Calculated properties

Mo2C (space group Pbcn, No. 60), Mg substitutional on Mo (Mg_Mo) / PBEsol on r2SCAN geometries (remark: not checked against measurements) / heat of solution of magnesium (references: bulk Mg and bulk Mo): 0.88 eV
layered hexagonal (held flat) Al0.67Sc0.33N with Zn on 8.33% of the cation sites and O on 8.33% of the anion sites, stress-free, one quasi-random Al28Sc16Zn4N44O4 cell / HSE06 on r2SCAN+rVV10 geometries (remark: not checked against measurements) / valence band offset relative to the wurtzite phase (anion-aligned): 0.97 eV / shift of the conduction band minimum from its wurtzite-phase value, referenced to the anions: -0.38 eV
polar orthorhombic Hf0.5Zr0.5O2 (Pca2₁) with N on 3.12% of anion sites, charge-compensated by vacancies on 1.56% of O sites, (001) film at -2% biaxial strain, one quasi-random Hf16Zr16O61N2 cell, uniform polarization reversal through the tetragonal structure / r2SCAN+rVV10 (remark: not checked against measurements) / ferroelectric switching barrier: 48.7 meV per formula unit / ΔE between final and initial polarization states, E_final − E_initial, with dopants kept on their original sites: 13.8 meV per formula unit / Ps = ΔP/2 along the c axis: 55.3 μC/cm2
polar o-phase (Pca21) ZrO2 (111) film with 6 layers of metal ions and vacuum on both sides, polar axis c, 1×2 cell, with 2 × (OH⁻ added on the positive face and H⁺ added on the negative face), doped with 1 Si for Zr per 92 Å² cell, dopants in the middle layers / PBEsol on r2SCAN+rVV10 geometries (remark: not checked against measurements) / silicon doping energy ΔE for film + SiO2 (α-cristobalite) → doped film + ZrO2 (monoclinic): 1.900 eV per Si
amorphous indium gallium oxide with an atomic In:Ga ratio of 3:1, O atom (bonded to 4 In; 3.07 Å from the defect) at an O vacancy holding one H (charge +1; as H on metal; the missing O was bonded to 3 In and 1 Ga; nearest metals Ga at 1.8 Å, In at 2.2 Å, In at 2.3 Å, In at 2.8 Å and Ga at 3.4 Å) / LAK on r2SCAN geometries (remark: such values missed their lab check; a learned potential made the glass) / C_Q (e²qQ/h) of ¹⁷O: -2.26 MHz
*CH3CH2I → *CH3CHI + *H on PF3*-precovered Ir(111), 2.9 PF3* nm⁻², 1.03 nm² cell / optB88-vdW//rev-vdW-DF2 (remark: the same calculation in rev-vdW-DF2 missed its lab check on clean surfaces' barriers; an adsorbed state may be short-lived; further bonds break past the saddle) / transition-state energy relative to the separately adsorbed products: 0.82 eV
W(NH2)3F3 + NH3 → W(NH2)4F2 + HF (gas-phase protonolysis) / transition-state theory with Eckart tunneling on ωB97M-V//ωB97X-D3(BJ) (remark: this method missed its lab check on rates) / log10 P_rxn (per collision, T = 100 °C, high-pressure limit): -16.6 / log10 P_rxn (per collision, T = 200 °C, high-pressure limit): -14.1 / log10 P_rxn (per collision, T = 300 °C, high-pressure limit): -12.4 / log10 P_rxn (per collision, T = 400 °C, high-pressure limit): -11.3
β-Ga2O3 (space group C2/m), Fe on Ga's site next to S on O's site, charge +2, spin 5/2, on the O site with 3 Ga at a mean 1.91 Å and the Ga site with 6 O at a mean 2.00 Å, about C1 symmetry, nucleus: O with 3 Ga at 1.88 to 2.13 Å and 1 Fe at 2.02 Å, 2.02 Å from the atom with the most spin / r2SCAN on HSE06 geometries (remark: in a test radical the isotropic part was over 25% off the all-electron value) / Fermi contact hyperfine coupling a_iso of ¹⁷O: -12.3 MHz / uniaxial hyperfine constant b of the oxygen-17 nucleus (A∥ = a + 2b): -3.21 MHz
amorphous indium gallium oxide with an atomic In:Ga ratio of 1:2, Ga atom (bonded to 5 O; 3.85 Å from the defect) at an O vacancy (charge +2; the missing O was bonded to 2 In and 1 Ga; nearest metals Ga at 2.1 Å, In at 2.2 Å, In at 2.4 Å, Ga at 2.9 Å and Ga at 3.4 Å) / r²SCAN (remark: such values missed their lab check; a learned potential made the glass) / ⁷¹Ga QCC (C_Q): -20.7 MHz / EFG asymmetry parameter η: 0.19
monoclinic HfO2 (space group P21/c, No. 14), Ca–Nb defect pair (Ca_Hf–Nb_Hf), charge 0, spin 1/2, about C1 symmetry, nucleus: Nb with 7 O at 1.86 to 2.32 Å, part of the defect, 3.73 Å from the atom with the most spin / PBEsol on HSE06 geometries (remark: not checked against measurements; this charge is never the stable one) / ⁹³Nb NQCC: -70.7 MHz
B_C with added H near the interface of SiO2 on the 4H polytype of SiC, (11-20) face, 2.2 Å into the 4H-SiC from interface 1 / HISS (remark: one site in one model; one charge is only metastable; the passivant doesn't stay bonded at the defect; the same calculation in HSE06 missed its lab check) / Fermi level above the 4H-SiC VBM at which charge states -1 and -2 have equal formation energy: 3.87 eV
hydroxyl-terminated wurtzite ZnO(0001) with bridging OH at a surface density of 5.6 nm⁻², surface Zn atom (bonded to 4 O; 1.3 Å below the adsorbate-free surface's top heavy atom; one of 2 alike) beside the adsorbed product of the step O-ZnMe* + H2O → O-Zn(OH)* + CH4 (earlier: ZnMe2 binds at O-H and loses Me as CH4), coverage 0.92 per nm² / HSE06 ΔSCF on r2SCAN+rVV10 geometries (remark: its lab check passed, but had no case like this; the slab has an unscreened polarization field; the slab's own field lowers the top's lines by roughly 0.2 eV against the substrate's; its calibration, in a metal, may not carry over; the product may have lower forms) / Zn 2p3/2 binding energy (referenced to the vacuum level of the adsorbate-free surface, calibrated to one measured line): 1024.45 eV
a-InGaZnO (In:Ga:Zn = 1:2:1), O atom (bonded to 2 In, 1 Ga and 1 Zn; 2.27 Å from the defect) at an O vacancy with one H 2.3 Å away (charge -1; as H on metal; the missing O was bonded to 1 In, 2 Ga and 1 Zn; the metals nearest to the vacant site are Ga at 1.6 Å, In at 1.7 Å, Ga at 2.5 Å, Zn at 2.6 Å and In at 3.7 Å) / LAK on r2SCAN geometries (remark: such values missed their lab check; a learned potential made the glass; metals trap two of the electrons, and in HSE06 such forms are almost never as stable as charge +1) / C_Q (e²qQ/h) of ¹⁷O: -3.56 MHz
the reaction MoH2Cp2* → MoH2(Cp)* + (Cp)* on Si-terminated Mo5Si3(110) / optB88-vdW//rev-vdW-DF2 (remark: the same calculation in rev-vdW-DF2 missed its lab check; the saddle has no imaginary mode on a rigid slab; DFT didn't follow the whole path) / ETS − EIS, with the adsorbed reactant as initial state: 0.30 eV / energy of the activated complex relative to the reactant in the gas phase: -1.34 eV
a-InGaZnO (In:Ga:Zn = 1:4:1), O atom (bonded to 1 In, 1 Ga and 1 Zn; 3.23 Å from the defect) at interstitial H (charge -1; as H on metal; nearest metals In at 1.8 Å, Ga at 2.2 Å, Ga at 2.5 Å, Ga at 2.7 Å and In at 2.8 Å) / r²SCAN (remark: not checked against measurements; a learned potential made the glass; usually not the lowest form at this charge; includes a lasting rearrangement of the glass; without the cell's charged background, about 0.2 eV higher per unit of positive charge; with the core hole its sign may differ) / initial-state contribution to the O 1s binding energy shift from the average over O atoms in the defect-free film: -0.75 eV / initial-state contribution to the O 1s binding energy shift, referenced to the same atom with no defect present: 0.06 eV
a-HfO2 on a-InGaZnO4, Hf atom (bonded to 5 O at 1.98 to 2.17 Å and 1 F at 2.72 Å; bonded to the added F; 0.9 Å into the amorphous HfO2 from the interface) at an O vacancy with added F (charge +1; 0.9 Å into the amorphous InGaZnO4 from the interface) in a stack / PBEsol ΔSCF on HSE06 geometries (remark: atoms' shifts narrowly missed their lab check; one small model of the interface; includes a wider rearrangement of the stack; the frozen core made Hf's shifts 21% too large in test molecules) / Hf 4f core-level shift relative to the same atom in the defect-free structure: -0.29 eV / Hf 4f chemical shift due to initial-state effects, relative to the same atom in the defect-free system: -0.39 eV / screening part of the defect-induced Hf 4f core-level shift (same atom, with vs. without the defect): 0.10 eV
Sc-doped, O-deficient tetragonal Hf0.75Zr0.25O2 (P42/nmc) with Sc on 12.5% of cation sites and compensating vacancies on 3.12% of O sites, stress-free, one quasi-random Hf21Zr7Sc4O62 cell / r2SCAN+rVV10 / effective coordination number of Sc: 6.3 / average length of bonds to Sc: 2.146 Å / effective coordination number of Hf: 6.8 / average length of bonds to Hf: 2.141 Å / effective coordination number of Zr: 7.0 / average length of bonds to Zr: 2.164 Å
aqueous conversion of [WO2(C3H2O4)2]²⁻ (distorted octahedral, singlet, ligand bound by 4 carboxyl O) to [WO2(C3H2O4)(C3H3O4)(OH)]²⁻ (octahedral, singlet, ligand bound by 3 carboxyl O, protonated at carboxyl O), balanced by liquid water; ligand, in any protonation state: malonate / ωB97M-V/SMD//B3LYP-D4 with no outer waters (remark: not checked against measurements) / standard Gibbs free energy change at 25 °C: 18.4 kJ/mol
amorphous Ga-Zn oxide (Ga:Zn = 5:1), O atom (neighbours Ga at 1.82 Å (which has 4 O), Ga at 1.87 Å (4 O), Ga at 2.06 Å (5 O)), defect-free, quenched sample 3 / r2SCAN ΔSCF (remark: not checked against measurements; a learned potential made the glass) / O 1s core-level shift (CLS) from the mean O binding energy in the pristine film: 0.35 eV
Pd2Si (space group P-62m, No. 189), Ca diffusion via vacancies, on Pd's site, paired with a vacancy of Pd / PBEsol on r2SCAN geometries (remark: not checked against measurements; activation energies built on it missed their lab check) / in-plane migration barrier, (001) plane: 1.22 eV / Em (3D), upper bound: 2.16 eV / peak energy of the highest impurity–vacancy exchange step, measured from the most strongly bound impurity–vacancy pair: 0.50 eV
amorphous In-Ga-Zn oxide (In:Ga:Zn = 3:1:1), O atom (bonded to 3 In and 1 Ga; 2.77 Å from the defect) at an O vacancy holding one H (charge +1; as H on metal; the missing O was bonded to 4 In; nearest metals In at 2.1 Å, In at 2.2 Å, In at 2.6 Å, In at 2.6 Å and In at 3.7 Å) / LAK on r2SCAN geometries (remark: such values missed their lab check; a learned potential made the glass) / C_Q (e²qQ/h) of ¹⁷O: -1.30 MHz
an O vacancy with added 2 F near the interface of SiO2 on Si(001) (model 2), 1.4 Å into the amorphous SiO2 from interface 1 / HSE06 (remark: one site in one model) / net spin moment, q = 0: 0.00 μB
BN (space group F-43m, No. 216), Si–vacancy defect pair (Si_B–V_N), charge -1, spin 1/2, about C1 symmetry, nucleus: Si with 3 N at 1.89 to 1.97 Å and 3 B at 2.00 to 2.14 Å, part of the defect, 2.14 Å from the atom with the most spin / HSE06 / Voronoi atomic spin population ρ: 0.188 electrons / spin-up minus spin-down s occupation in the atom's PAW sphere: -0.003 electrons / l = 1 component of the spin population in the atom's PAW sphere: 0.082 electrons / d-projected spin magnetization within the atom's PAW sphere: 0.046 electrons
bare monoclinic WO3(001), ordered monolayer of the thiol C11H25NS (R-SH → RS* + H*, R = 11-aminoundecyl, H* on a surface anion), 3.69 molecules per nm², 2 per cell / r2SCAN+rVV10 on rev-vdW-DF2 geometries (remark: not checked against measurements; protons moved, so the layer isn't quite the equation's product) / grafting energy per molecule from the vapour onto the ungrafted surface (favourable when negative): -1.91 eV
Pt(CH3)(cod)* → Pt(CH3)* + cod* on the Pt(111) surface, cod: 1,5-cyclooctadiene / harmonic transition-state theory on rev-vdW-DF2 (remark: this method missed its lab check on barriers) / log10 of the forward rate coefficient in s⁻¹ at 200 °C: 7.0 / log10 of the forward rate coefficient in s⁻¹ at 300 °C: 8.1 / log10 of the forward rate coefficient in s⁻¹ at 400 °C: 9.0 / log10 of the site-normalized backward rate constant in s⁻¹ at unit coverages, 300 °C: 7.7
Mo(HBr)NBr3 adsorbed on Mo/N-terminated β-Mo2N(001) / rev-vdW-DF2 (remark: this method missed its lab check; some starts fell apart, so it may be short-lived) / reaction energy to form it from solid molybdenum and gaseous HBr, NH3 and H2: -5.77 eV
the reaction acac* → CH3CCHC(CH3)O* + O* on Al-terminated NiAl(100), acac: acetylacetonate / RPBE//rev-vdW-DF2 / ETS − EIS, with the adsorbed reactant as initial state: 0.22 eV
N diffusion along the Σ17 (530)[001] symmetric tilt grain boundary in bcc Mo / PBEsol (remark: the same calculation in r2SCAN missed its lab check) / energy of substitutional N above the most favourable N configuration there: 1.21 eV / energy of the N interstitial relative to the lowest-energy N configuration there: 0.00 eV
reaction Rh(EtCp)(cod)* → Rh(EtCp)* + cod* on Rh(211) precovered with 7.9 NH per nm², 1.78 nm² cell, cod: 1,5-cyclooctadiene / harmonic transition-state theory on RPBE//rev-vdW-DF2 (remark: DFT didn't follow the whole path; may be too fast, as any rise to the separated fragments isn't counted) / log10 of the unblocked reaction probability per gas-surface encounter at 300 °C (no blocking by the layer): -32.1
α-quartz SiO2 (space group P3221), S on O's site next to a vacancy of Si, charge -1, spin 1/2, about C1 symmetry / r2SCAN on HSE06 geometries (remark: this charge is never the stable one) / N↑ − N↓ summed over all O atoms: 0.42 electrons / N↑ − N↓ summed over all S atoms: 0.56 electrons / N↑ − N↓ summed over all Si atoms: 0.02 electrons
initially bare monoclinic ZrO2(-111), then modified (O replaced by 2 F: 6.8 per nm²), recoil ejection of ZrF from the surface, kick along the outward normal to the group ZrF as a whole with ligands that it shared with its neighbours, which has 4 Zr-O, 3 Zr-F and 1 F-Zr bonds to the surface and whose Zr lies 2.95 Å below the highest atom, 1.33 nm² cell at 0 K / HSE06 on r2SCAN geometries (remark: not checked against measurements) / unrelaxed binding energy of ZrF (cost of removal as a neutral unit, all atoms fixed): 19.99 eV
GaN(0001), with three Cl for every four top Ga atoms, one impact of a neutral 15 eV Ar atom, incident along the normal, on a line that passes 1.42 Å from Cl 1.8 Å above the top and 0.16 Å from Ga 0.1 Å below the top, slab at 0 K / r2SCAN molecular dynamics (remark: one trajectory, not a mean) / E_kin of the remaining atoms at the final time step (338 fs): 4.47 eV / final potential energy gain after 338 fs: 5.15 eV / energy dissipated by the damping representing the surrounding solid by the end of the 338 fs run: 3.26 eV